Computed values

- Mg substituting for Ga near the a-Al2O3/a-InGaZnO4 interface, distance to interface 2 = 0.2 Å, in a-InGaZnO4, O coordination number 5: r²SCAN (remark: one site in one model; shallow levels aren't counted) stable defect charge at EF − EV = 0, with EV that of a-InGaZnO4 1 e, charge state of lowest formation energy at the conduction band minimum of amorphous InGaZnO4 -1 e
- substitutional Zn on the Si site near the a-SiO2/a-InGaZnO4 interface, model 2, distance to interface 2 = 0.9 Å, in a-SiO2, O coordination number 4: TASK (remark: one site in one model; shallow levels aren't counted; includes a wider rearrangement of the stack) stable defect charge at EF − EV = 0, with EV that of a-InGaZnO4 -1 e, charge state of lowest formation energy at the conduction band minimum of amorphous InGaZnO4 -2 e